Simulation summary

Cs2PbHgCl6 [Fm-3m], -3.6% uniaxial strain along [111], other dimensions held by HSE06 => computed smallest direct gap 3.161 eV, hole mass (harmonic mean over directions) 0.449 m_e, energy relative to the unstrained cell 5.871 meV/atom, uniaxial stress, positive in tension -1.480 GPa
AlAsSiS [P3m1], under biaxial strain of +1% in the (0001) plane, other dimensions fixed by HSE06+D3 => computed smallest direct gap 2.660 eV, hole mass (harmonic mean over directions) 0.552 m_e, median energy of the optical transitions 5.830 eV, energy relative to the unstrained cell 2.265 meV/atom, mean in-plane stress, positive in tension 1.543 GPa
Cu4InGaAl2S8 [Amm2] by PBE0-1/3 => computed smallest direct gap 3.363 eV
InGa2BAs4 [P-4m2] by LDA => computed smallest direct gap 0.216 eV
C14H8Se2 [P21/c], under biaxial strain of +2% in the (100) plane, other dimensions fixed by HSE06+D3(BJ) => computed smallest direct gap 3.172 eV, hole mass (harmonic mean over directions) 3.014 m_e
KTlO [C2/m], -0.8% uniaxial strain along [100] by GW (G0W0@HSE06) => computed smallest direct gap 2.981 eV
SnH2F2 [C2/c], P = 1 GPa by HSE06+D3 (remark: doubtful: it relaxed to a cell whose proportions differ from the given one's by over 8%) => computed smallest direct gap 7.243 eV, hole mass (harmonic mean over directions) 1.329 m_e
BaGa2B2S7 [R32] by SCAN0 => computed smallest direct gap 3.833 eV
SrTaH7 [P21/m] by HSE06 => computed smallest direct gap 2.669 eV
C17H22B10 [P-1], at 2 GPa by HSE06+D3(BJ) => computed smallest direct gap 2.650 eV, hole mass (harmonic mean over directions) 2.934 m_e
C22H14N2 [P21/c], P = 3 GPa by HSE06+D3(BJ) => computed smallest direct gap 2.680 eV
NaLiGeTeO6 [R3], under biaxial strain of +2% in the (0001) plane, other dimensions fixed by evGW0@r2SCAN => computed smallest direct gap 6.351 eV